1. CdCu₂GeS₄ (I4̄2m): r²SCAN isochoric specific heat at 298 K 0.412 J/(g K)